First-principles data

Ni2GeSi [P21/m], +2% biaxial strain in the (001) plane / GGA-PBEsol / longest distance from Ge to its first shell of neighbours: 2.831 Å / strain normal to the (001) plane: -2.129 %
monoclinic scandium aluminate [C2/m, no. 12], -1% uniaxial strain along [010] / GGA-PBE / lattice constant a: 11.06 Å / lattice constant b: 2.993 Å / lattice constant c: 6.639 Å / density: 3.757 g/cm³ / mean distance to the nearest neighbour: 1.925 Å / shortest distance from O to its first shell of neighbours: 1.810 Å; vs experimental value: unstrained ScAlO3 (perovskite, Pnma): density 4.28 g/cm³
tetragonal MnZn3 [P4/mmm, no. 123], +1.6% biaxial strain in the (001) plane / GGA-PBEsol / density of states within about 0.4 eV of the Fermi level: 0.408 states/eV per atom / largest spin moment on one atom: 2.658 μB / energy relative to the unstrained cell: 2.211 meV/atom / mean in-plane stress, positive in tension: 1.960 GPa; vs experimental value: unstrained MnZn3 (α): ordered moment 2.5 μB (for Mn, neutron diffraction)
cubic perovskite barium zirconate, +1% uniaxial strain along [111] / MACE-MPA-0 (machine-learned potential) / energy relative to the unstrained cell: 0.924 meV/atom / uniaxial stress, positive in tension: 1.913 GPa